SrPd3O4 (space group Pm-3n), element: Sr
functional: harmonic phonons in HSE06 (as a correction to r2SCAN's)
per-axis RMS thermal displacement of Sr atoms at 0 K from HSE06: 0.0356 Å
per-axis RMS thermal displacement of Sr atoms at 298 K from HSE06: 0.065 Å